First-principles data

Rb2AsS3 (P21/c)
functional: HSE
calculated smallest valence-to-conduction band separation at the same k-point: 2.93 eV
calculated fundamental gap including spin–orbit effects: 2.91 eV